Task: estimate the optB86b-vdW result for Al4BAs5 in R3m.
Answer: conduction-band effective mass 0.10 mₑ

Q: What does DFT (r2SCAN) give for Co2Ni2GeTi in No. 99 (remark: doubtful: it relaxed to a cell whose proportions differ from the given one's by over 8%)?
A: The volume is 12.1 Å³ per atom.

Q: What does PET-OMAD-S (machine-learned potential) give for Ca3Al2Te6 in No. 146 (ε_biax = -2% in the (0001) plane)?
A: The volume is 35.6 Å³ per atom.

Q: What does hybrid DFT (HSE06) give for LaAu2Cd2 in No. 139?
A: The calculated band gap Eg is 0.00 eV.

Q: What does MACE-MPA-0 (machine-learned potential) give for LiAgSe in No. 67?
A: The G_VRH is 8.07 GPa, the isotropic Young's modulus in the Voigt–Reuss–Hill (VRH) scheme is 22.34 GPa, the νH is 0.385, the longitudinal sound velocity vl (polycrystalline) is 3.015 km s⁻¹, the aggregate shear-wave velocity VS is 1.306 km s⁻¹ and the Debye temperature from elastic constants is 155.2 K.

Q: What does DFT-PBEsol give for TaPd2Ni in No. 123 (ε_biax = -2.4% in the (001) plane)?
A: The mean density of states in a window of roughly ±0.2 eV centred on EF is 1.689 states/eV per atom, the average Fermi velocity is 1.786 10⁵ m/s, the degree of spin polarisation around EF is 3.85 %, the highest spin magnetic moment among all atomic sites is 0.048 Bohr magnetons, the energy difference ΔE with respect to the unstrained lattice is 18.48 meV atom⁻¹ and the average in-plane stress (tensile positive) is -9.087 GPa.

Task: estimate the MACE-MPA-0 (machine-learned potential) result for anti-Ruddlesden-Popper Sr4Sb2O in No. 139.
Answer: E_form -1.62 eV per atom

Q: What does DFT-PBEsol give for La6AsP3Se2 in No. 5 (ε_biax = +2.4% in the (100) plane) (remark: without LO-TO splitting)?
A: The highest optical phonon frequency at Γ is 248 1/cm.

Q: What does DFT-PBEsol give for SrCa2As2 in P-3m1 (+1.2% biaxial strain in the (0001) plane)?
A: The frequency of the lowest Γ-point optical mode (negative values denote imaginary frequencies) is 97.10 1/cm, the mean electronic dielectric constant ε∞ is 7.590, the n_avg (long-wavelength limit, mean over directions) is 2.755 and the birefringence Δn (ne − no) is 0.121.

Q: What does BLYP give for Ti2WGe2Si4 in C222?
A: The mean density of states in a window of roughly ±0.2 eV centred on EF is 0.293 states/eV per atom.

Task: estimate the PET-OMat-S (machine-learned potential) result for AgSbS in No. 12.
Answer: frequency of the lowest Γ-point optical mode (negative values denote imaginary frequencies) 29.47 1/cm

Task: estimate the hybrid DFT (HSE06) result for InAsSSe3 in No. 1.
Answer: volume 29.7 Å³ per atom

Q: What does vdW-DF-cx give for AuAgBi4 in No. 123 (remark: without LO-TO splitting)?
A: The highest optical phonon frequency at Γ is 113 1/cm.

Task: estimate the PET-MAD-S 1.6 (machine-learned potential) result for LuCuGe in No. 186.
Answer: bulk modulus B 93 GPa

Q: What does DFT-PBEsol give for BaSr2S3 in No. 164?
A: The highest zone-center phonon frequency of the computed cell is 254.9 1/cm.

Task: estimate the DFT (r2SCAN) result for KPt2As2 in No. 139 (at the lattice parameters of KCo2As2).
Answer: mean density of states in a window of roughly ±0.2 eV centred on EF 0.318 states/eV per atom, direction-averaged ωp 3.688 eV, ab-plane unscreened plasma frequency 3.439 eV, intraband plasma energy for polarisation parallel to the c axis 4.141 eV, direction-averaged ρλ 22.21 10⁻¹⁶ Ω m² and ab-plane ρ × λ 25.11 10⁻¹⁶ Ω m²

Task: estimate the AM05 result for CdZn3W4Se16 in P2 (remark: doubtful: it includes the strain energy of another functional's geometry).
Answer: E_form -0.17 eV per atom

Q: What does MS1 give for SnZnSeTe in P63mc?
A: The hole conductivity effective mass (directional harmonic mean) is 0.250 mₑ.

Q: What does DFT (r2SCAN) give for Sr2Ca4TeSeS4 in No. 5?
A: The ε(0) is 12.3.

Task: estimate the DFT (LDA) result for Sr2MgSbAs in No. 36 (remark: doubtful: it includes the strain energy of another functional's geometry).
Answer: E_form -1.03 eV per atom

Task: estimate the DFT (r2SCAN) result for Tl2AsPF8 in No. 5.
Answer: volume 18.4 Å³ per atom

Q: What does MACE-MPA-0 (machine-learned potential) give for Co2ZnSi2 in P4/mbm (remark: without LO-TO splitting)?
A: The highest optical phonon frequency at Γ is 393 1/cm.

Task: estimate the SG4 result for MoIrGeSi in P4mm.
Answer: volume 13.8 Å³ per atom

Q: What does SevenNet-l3i5 (machine-learned potential) give for NaGaSi in No. 194?
A: The volume is 23.1 Å³ per atom.

Task: estimate the M06-SX result for NaZnSeH in R-3m (+1.5% biaxial strain in the (11-20) plane).
Answer: calculated band gap Eg 3.64 eV

Task: estimate the DFT-PBEsol result for BaSrCu4 in No. 191.
Answer: E_form 0.02 eV per atom

Task: estimate the DFT-PBEsol result for HfZr2SiO8 in I-42m (at 5 GPa) (remark: without LO-TO splitting).
Answer: highest optical phonon frequency at Γ 846 1/cm

Task: estimate the DFT (r2SCAN) result for Y5Co4Cu in No. 123.
Answer: frequency of the lowest Γ-point optical mode (negative values denote imaginary frequencies) 47.93 1/cm

Q: What does PET-OMat-S (machine-learned potential) give for Co4As4SeS3 in No. 146?
A: The bulk modulus B is 131 GPa.

Task: estimate the DFT (LDA) result for Cd3Hg3S2Se4 in P-3m1.
Answer: mean density of states in a window of roughly ±0.4 eV centred on EF 0.361 states/eV per atom

Task: estimate the PET-OMat-S (machine-learned potential) result for Ga2GeTe in I-42d (+3% biaxial strain in the (001) plane) (remark: without LO-TO splitting).
Answer: highest optical phonon frequency at Γ 258 1/cm

Task: estimate the r2SCAN+rVV10 result for TeSe2 in No. 5.
Answer: calculated band gap Eg 0.74 eV